Calculated properties

| Compound | System | Method | Remark | Result |
|---|---|---|---|---|
| Ga-Zn-O in the amorphous phase (Ga:Zn at. ratio 5:1) | O atom (bonded to 2 Ga and 1 Zn; 3.23 Å from the defect) at an O vacancy (charge +2; the missing O was bonded to 3 Ga; nearest metals Ga at 1.9 Å, Ga at 2.8 Å, Ga at 2.9 Å, Ga at 3.1 Å and Ga at 3.6 Å) | HSE06 on r2SCAN geometries | such values missed their lab check; a learned potential made the glass; includes a lasting rearrangement of the glass | quadrupole coupling C_Q of ¹⁷O 6.39 MHz |
| amorphous In-Ga-Zn oxide (In:Ga:Zn = 2:1:3) | O atom (bonded to 1 In and 2 Ga; 3.00 Å from the defect) at an O vacancy holding one H (charge -1; as H on metal; the missing O was bonded to 2 In and 1 Ga; nearest metals Ga at 2.0 Å, In at 2.4 Å, In at 2.4 Å, Zn at 3.1 Å and Ga at 3.1 Å) | HSE06 on r2SCAN geometries | such values missed their lab check; a learned potential made the glass; it may ionize in a larger cell; metals trap two of the electrons, and in HSE06 such forms are almost never as stable as charge +1; includes a lasting rearrangement of the glass | quadrupole coupling C_Q of ¹⁷O 3.36 MHz |
| In-Ga-O in the amorphous phase (In:Ga at. ratio 3:1) | O atom (of a hydroxyl; neighbours Ga at 2.00 Å (which has 6 O), In at 2.14 Å (6 O); H at 0.979 Å; 0.98 Å from the defect) at interstitial H (charge +1; as a hydroxyl; nearest metals Ga at 2.5 Å, In at 2.5 Å, Ga at 2.7 Å, In at 2.7 Å and Ga at 3.0 Å) | HSE06 on r2SCAN geometries | such values missed their lab check; a learned potential made the glass; includes a lasting rearrangement of the glass; the sign means little, as η is near 1 | quadrupole coupling C_Q of ¹⁷O 5.74 MHz; field-gradient asymmetry η 0.75 |
| Ga-Zn-O in the amorphous phase (Ga:Zn at. ratio 2:1) | O atom (bonded to 1 Ga and 2 Zn; 3.34 Å from the defect) at an O vacancy holding one H (charge -1; as H on metal; the missing O was bonded to 3 Ga; nearest metals Ga at 1.7 Å, Ga at 1.8 Å, Ga at 2.2 Å, Zn at 2.9 Å and Ga at 3.1 Å) | HSE06 on r2SCAN geometries | such values missed their lab check; a learned potential made the glass; metals trap two of the electrons | quadrupole coupling C_Q of ¹⁷O 5.70 MHz |
| a-In–Ga–Zn–O with cation ratio In:Ga:Zn = 1:1:2 | O atom (bonded to 1 In, 1 Ga and 1 Zn; to 2 In, 1 Ga and 1 Zn without the defect; 2.63 Å from the defect) at an O vacancy with one H 3.1 Å away (charge -1; as H on metal; the missing O was bonded to 1 In, 1 Ga and 2 Zn; the metals nearest to the vacant site are In at 1.7 Å, In at 2.1 Å, Zn at 2.2 Å, Ga at 2.7 Å and Zn at 3.2 Å) | LAK on r2SCAN geometries | such values missed their lab check; a learned potential made the glass; metals trap two of the electrons, and in HSE06 such forms are almost never as stable as charge +1; includes a lasting rearrangement of the glass; the sign means little, as η is near 1 | quadrupole coupling C_Q of ¹⁷O 3.08 MHz |
| In-Ga-O in the amorphous phase (In:Ga at. ratio 1:1) | O atom (bonded to 3 In and 1 Ga; to 1 In and 2 Ga without the defect; 2.32 Å from the defect) at an O vacancy (charge +2; the missing O was bonded to 1 In and 2 Ga; nearest metals Ga at 2.1 Å, In at 2.3 Å, Ga at 2.4 Å, Ga at 3.0 Å and In at 3.5 Å) | HSE06 on r2SCAN geometries | such values missed their lab check; a learned potential made the glass | quadrupole coupling C_Q of ¹⁷O 3.81 MHz |
| a-In–Ga–Zn–O with cation ratio In:Ga:Zn = 10:1:1 | O atom (bonded to 3 In at 2.06 to 2.24 Å), defect-free, quenched sample 6 | LAK on r2SCAN geometries | such values missed their lab check; a learned potential made the glass | quadrupole coupling C_Q of ¹⁷O -3.51 MHz |
| a-In–Ga–Zn–O with cation ratio In:Ga:Zn = 2:3:1 | O atom (bonded to 2 Ga and 1 Zn; 3.13 Å from the defect) at interstitial H (charge -1; as a hydroxyl; nearest metals Ga at 2.4 Å, Zn at 2.6 Å, In at 2.8 Å, Ga at 3.0 Å and Ga at 3.1 Å) | r²SCAN | such values missed their lab check; a learned potential made the glass; metals trap two of the electrons, and in HSE06 such forms are almost never as stable as charge +1; includes a lasting rearrangement of the glass | quadrupole coupling C_Q of ¹⁷O 4.96 MHz; field-gradient asymmetry η 0.61 |
| In-Ga-O in the amorphous phase (In:Ga at. ratio 2:1) | O atom (bonded to 3 In and 1 Ga; 2.84 Å from the defect) at an O vacancy holding two H (charge 0; as two H on metals; the missing O was bonded to 1 In and 2 Ga; nearest metals Ga at 2.0 Å, Ga at 2.1 Å, In at 2.4 Å, In at 2.9 Å and Ga at 3.6 Å) | r²SCAN | such values missed their lab check; a learned potential made the glass | quadrupole coupling C_Q of ¹⁷O 1.49 MHz; field-gradient asymmetry η 0.43 |
| In-Zn-O in the amorphous phase (In:Zn at. ratio 5:1) | O atom (bonded to 3 In and 1 Zn at 2.08 to 2.17 Å), defect-free, quenched sample 4 | r2SCAN with semicore states | such values missed their lab check; a learned potential made the glass | quadrupole coupling C_Q of ¹⁷O 2.76 MHz |
| a-In–Ga–Zn–O with cation ratio In:Ga:Zn = 4:1:1 | O atom (bonded to 2 In, 1 Ga and 1 Zn; 3.07 Å from the defect) at an O vacancy (charge +2; the missing O was bonded to 3 In; nearest metals In at 2.3 Å, In at 2.4 Å, In at 2.8 Å, In at 3.6 Å and In at 3.6 Å) | r²SCAN | such values missed their lab check; a learned potential made the glass; includes a lasting rearrangement of the glass | quadrupole coupling C_Q of ¹⁷O -3.61 MHz; field-gradient asymmetry η 0.71 |
| amorphous-phase In2O3 | O atom (bonded to 4 In; 3.42 Å from the defect) at interstitial H (charge +1; as a hydroxyl; nearest metals In at 2.6 Å, In at 2.6 Å, In at 2.6 Å, In at 2.7 Å and In at 2.8 Å) | r²SCAN | such values missed their lab check; a learned potential made the glass | quadrupole coupling C_Q of ¹⁷O 1.27 MHz; field-gradient asymmetry η 0.59 |
| amorphous In-Zn oxide (In:Zn = 1:3) | O atom (bonded to 4 Zn; 3.71 Å from the defect) at interstitial H (charge -1; as H on metal; nearest metals Zn at 1.6 Å, Zn at 2.4 Å, Zn at 2.4 Å, Zn at 2.7 Å and Zn at 3.2 Å) | LAK on r2SCAN geometries | such values missed their lab check; a learned potential made the glass; usually not the lowest form at this charge; includes a lasting rearrangement of the glass | quadrupole coupling C_Q of ¹⁷O -2.05 MHz |
| In-Ga-O in the amorphous phase (In:Ga at. ratio 1:5) | O atom (bonded to 1 In and 2 Ga; 2.78 Å from the defect) at an O vacancy holding one H (charge -1; as H on metal; the missing O was bonded to 1 In and 2 Ga; nearest metals Ga at 1.7 Å, In at 1.8 Å, Ga at 2.2 Å, Ga at 3.2 Å and Ga at 3.3 Å) | LAK on r2SCAN geometries | such values missed their lab check; a learned potential made the glass; metals trap two of the electrons, and in HSE06 such forms are almost never as stable as charge +1 | quadrupole coupling C_Q of ¹⁷O 5.65 MHz |
| a-In–Ga–Zn–O with cation ratio In:Ga:Zn = 3:2:1 | O atom (bonded to 2 In and 1 Ga; 2.63 Å from the defect) at an O vacancy (charge +2; the missing O was bonded to 4 In; nearest metals In at 2.3 Å, In at 2.4 Å, In at 2.6 Å, In at 2.7 Å and Ga at 3.3 Å) | LAK on r2SCAN geometries | such values missed their lab check; a learned potential made the glass; the structure isn't a minimum in HSE06 | quadrupole coupling C_Q of ¹⁷O 5.06 MHz |
| amorphous InGaZnO4 cooled from the melt at 3 K/ps | O atom (bonded to 2 In and 2 Zn; 3.94 Å from the defect) at an O vacancy (charge +2; the missing O was bonded to 2 In, 1 Ga and 1 Zn; nearest metals Zn at 2.3 Å, Ga at 2.3 Å, In at 2.4 Å, In at 2.4 Å and Zn at 3.7 Å) | HSE06 on r2SCAN geometries | such values missed their lab check; a learned potential made the glass | quadrupole coupling C_Q of ¹⁷O -1.46 MHz |